DFT results

Formula & Space group & System & Functional & Atomic volume [Å3/atom] \\
\hline
trigonal RbLiSnCl$_6$ & P312 & (0001) plane strained biaxially by +1.6% & DFT-PBEsol & 30.0 \\